First-principles data

AlF6Fe (space group P-31c), neutral Al_i defect, pure-element reservoirs, 48-atom supercell | r2SCAN+rVV10 (remark: doubtful: it includes the strain energy of another functional's geometry) | E_f: -4.2 eV
Co3Fe4 (space group R-3m) | DFT (r2SCAN) | magnetic moment: 2.4 μB per atom
CdI2-type CaI2 (space group P-3m1), sheet, 1 layer | HSE06+D3 | cleavage energy: 0.1 J/m²
Cu3O5Sr2 (space group Cmmm), N_O defect (site 2 of 3), substituted fraction x = 1/20 | r2SCAN+D3(BJ)-ATM | substitution energy E_sub: 3.7 eV
MnPt3(0001) surface (space group P63/mmc), d_slab = 11.2 Å | DFT (PBEsol) (remark: doubtful) | spin polarization P close to the Fermi level: 10.93 %
C2MoSi (space group P-4m2), Cr_Mo defect, Cr doping level: 25% | DFT (LDA) | DOS within ~0.4 eV of E_F: 0.595 states/eV per atom | spin polarization P close to the Fermi level: -0.33 % | total magnetic moment per cell: 2.444 Bohr magnetons | maximum spin magnetic moment on a single atom: 1.833 Bohr magnetons
AlN2Sc (space group Pmc21), Ge_Al defect, substituted fraction x = 1/8 | DFT (PBEsol) | lattice parameter along the a axis: 3.375 Å | b: 6.098 Å | lattice constant c: 4.593 Å | average of the 4 shortest interatomic distances from the doping site: 1.916 Å | relative change in mean atomic volume: 1.714 %
CCrNW (space group P3m1) | OFR2 | DOS within ~0.2 eV of E_F: 0.535 states/eV per atom | mean magnitude of the group velocity on the Fermi surface: 3.428 10⁵ m/s
C3Ca3Te (space group P-6m2) | rSCAN | median photon energy of the optical transitions: 5.075 eV
Cr2O6Re(100) surface (space group P42/mnm), d_slab = 9.0 Å | hybrid DFT (HSE06) | ionization potential: 6.7 eV
Br6SnZr (space group C2/m), 2D sheet, 1-layer | HISS+SOC | conduction-band effective mass: 0.58 m_0
Cu4InPd7(001) surface (space group P-1), d_slab = 19.8 Å | hybrid DFT (HSE06) | work function φ: 4.8 eV
FeIr7 (space group I4/mmm), Pt_Fe defect, substituted fraction x = 1/4 | HSEsol | DOS within ~0.4 eV of E_F: 0.594 states/eV per atom | spin polarization P close to the Fermi level: -1.28 % | maximum spin magnetic moment on a single atom: 3.702 Bohr magnetons
ScTe (space group P63/mmc) | rev-vdW-DF2 | DOS within ~0.4 eV of E_F: 0.703 states/eV per atom
Ge4Sn3 (space group R-3m) | DFT (r2SCAN) | lattice parameter along the a axis: 4.292 Å | lattice constant c: 73.64 Å
Cs2CuMnCl6 (space group I4/mmm), neutral Cs vacancy, 30-atom cell, from the pure elements | DFT (PBEsol) (remark: doubtful) | E_f: 4.3 eV
KAuBr6 (space group P-1), neutral Br vacancy (3-fold site), 32-atom cell | DFT (LDA) | total magnetic moment per cell: 1 Bohr magnetons | maximum spin magnetic moment on a single atom: 0.285 Bohr magnetons
HfS3SeZr (space group Cm) | r2SCAN+D3(BJ) | heat of formation: -1.8 eV/atom
PdTa5(101) surface (space group P4/mmm), d_slab = 12.4 Å | DFT (LDA) | DOS within ~0.2 eV of E_F: 0.894 states/eV per atom
CuS2Zn (space group P-4m2) | DFT (r2SCAN) (remark: doubtful: the average over energy may be far from the value at the Fermi level itself, and can even change the other way) | DOS within ~0.4 eV of E_F: 0.580 states/eV per atom
Mn5NiS8 (space group I-4m2), Zn_Mn defect (4-fold site), substituted fraction x = 1/10 | hybrid DFT (HSE06) | DOS within ~0.4 eV of E_F: 0.263 states/eV per atom | spin polarization P close to the Fermi level: 98.12 % | total magnetic moment per cell: 23 Bohr magnetons | maximum spin magnetic moment on a single atom: 3.921 Bohr magnetons
CdSe3Zn2 (space group P3m1), Cu_Zn defect (site 1 of 2), substituted fraction x = 1/8 | DFT (PBEsol) | substitution energy E_sub: 1.5 eV
HgS (space group Pmn21), Cd substituting for Hg (4-fold site), 1 in 12 | HSE06+D3(BJ) (remark: doubtful: it includes the strain energy of another functional's geometry) | substitution energy E_sub: -0.9 eV
AcHO2(100) surface (space group P21/m), d_slab = 8.7 Å | hybrid DFT (HSE06) | ionization potential: 5.3 eV
NbSbTi2 (space group P4/mmm) | rev-vdW-DF2 | DOS within ~0.2 eV of E_F: 0.820 states/eV per atom | mean magnitude of the group velocity on the Fermi surface: 3.067 10⁵ m/s
CuRhScSi2 (space group I-4m2) | DFT (r2SCAN) | heat of formation: -0.8 eV/atom
BiFrNa2 (space group Pmmn) | PET-MAD-S 1.6 (machine-learned potential) | cell volume per atom: 41 A^3/atom
rock-salt CNb | OFR2 | DOS within ~0.4 eV of E_F: 0.375 states/eV per atom
CuInSn (space group R-3m) | DFT (PBEsol) | heat of formation: 0.0 eV/atom
CoIr, (010) slab, film thickness ca. 8 Å, {0001} surface in the underlying hexagonal setting, Ru substitution at the outermost Co positions | DFT (r2SCAN) (remark: doubtful) | DOS within ~0.2 eV of E_F: 1.183 states/eV per atom | maximum spin magnetic moment on a single atom: 1.875 Bohr magnetons
Cu4O7PSc4 (space group Cm), closely spaced dopants | DFT (r2SCAN) | minimum P–P separation: 4.128 Å
A15 IrNb3, Zn_Ir defect, substituted fraction x = 1/8 | DFT (r2SCAN) | lattice parameter along the a axis: 5.149 Å | average of the 12 shortest interatomic distances from the doping site: 2.884 Å | relative change in mean atomic volume: -0.084 %